Simulation summary

formula & space group & system & method & remark & result \\
\hline
Ba2Si3O8 & P2_1 & (001) in-plane biaxial strain of +1.5%, no out-of-plane cell relaxation & GGA-PBEsol & without LO-TO splitting & highest zone-center phonon 1125 cm-1 \\
copper zinc germanide Cu9Zn2Ge & P4/mmm & - & r²SCAN+SOC & - & formation energy 0.0 eV/atom \\
lutetium tantalum oxide LuTaO4 & I4_1/a & P = 20 GPa & GGA-PBEsol & - & hole mass (harmonic mean over directions) 1.784 m_e \\
C20H8N2S4 & P2_1 & P = 4.5 GPa & optPBE-vdW & doubtful & hole mass (harmonic mean over directions) 1.477 m_e \\
scheelite-type BaWO4 & - & +2% (100) biaxial strain & SevenNet-0 (machine-learned potential) & - & volume 18 Å³/atom \\
iron magnesium selenide FeMgSe & P-3m1 & - & PBEsol+DMFT & - & largest lasting moment of a d shell in the paramagnet 2.252 μB; largest instantaneous moment of a d shell 2.561 μB \\
TaW2Cu intermetallic & Fm-3m & - & EAM (force field) & - & volume 16 Å³/atom \\
chromium titanium fluoride CrTiF6 & R-3 & - & GGA-PBEsol & - & calculated band gap 0.0 eV \\
TaPd3 & Pmmn & on the lattice of TaNi3 & GGA-PBEsol & - & bulk modulus 643 GPa \\
PtCu5Al4 & P3m1 & - & TM & doubtful & density of states within about 0.2 eV of the Fermi level 0.306 states/eV per atom \\
Sr2Mg2ZnAu3In4 & Cm & - & SevenNet-l3i5 (machine-learned potential) & - & bulk modulus 45 GPa \\
strontium tungsten titanium oxide Sr2WTiO6 & C2/m & ε_[100] = -0.8%, uniaxial & GGA-PBEsol & - & lattice constant a 9.646 Å; lattice constant b 5.569 Å; lattice constant c 5.548 Å; density 6.904 g/cm³; mean distance to the nearest neighbour 2.113 Å; shortest distance from O to its first shell of neighbours 1.954 Å \\